Simulation summary

Formula & Space group & Functional & Remark & ΔH$_{mix}$ relative to Sn$_{3}$Ge$_{3}$Pb$_{2}$ (R3m) and Sn$_{3}$C$_{3}$Pb$_{2}$ (R3m) [meV per atom] \\
\hline
ordered Sn$_{1.5}$Ge$_{0.5}$CPb & R3m & SCAN+rVV10 & doubtful: it includes the strain energy of another functional's geometry & 161.0 \\